Calculated properties

Sr2P4O12·6H2O [#2] / r2SCAN / incompressibility: 43 GPa